Calculations on AlGa3P4 (P-43m) with WC (remark: doubtful: it includes the strain energy of another functional's geometry) yield a mixing enthalpy with respect to F-43m AlP and F-43m GaP of 2.920 meV atom⁻¹.
Calculations on cubic ordered Al0.75Ga0.25P (P-43m, No. 215) with GGA-PBEsol (remark: doubtful: it includes the strain energy of another functional's geometry) yield a mixing enthalpy with respect to F-43m AlP and F-43m GaP of 2.819 meV atom⁻¹.